| formula | symmetry | system | functional | result |
|---|---|---|---|---|
| Sc3Ni2Si3 | Cmcm | (001) surface, no spin | r2SCAN meta-GGA | specific surface energy 1.60 J/m^2 |
| Rb2TiO3 | Cmce | - | HSE06 hybrid DFT | calculated direct band gap 5.57 eV; calculated band gap in the presence of spin-orbit coupling 5.54 eV; density 3.64 g/cm3; ΔE vs. competing phases -37 meV/atom |